Simulation summary

[r²SCAN+rVV10] α-cristobalite SiO₂(101) slab bearing 4.9 single silanols (≡Si-OH) per square nanometer of surface, band of the Si-O stretch of OH bonded to Hf and Si (mixed with the torsion of OH bonded to Si; 2 modes per cell) at the reacting site before the step Hf-O-H* + Ti(OMe)4 → Hf-O-Ti(OMe)3* + MeOH (earlier: HfCl4 binds at O-H and loses Cl as HCl, then H2O replaces the grafted group's Cl with OH, releasing HCl (three times)), 1.6 nm² cell (remark: not checked against measurements): out-of-plane IR intensity per cell = 44 km/mol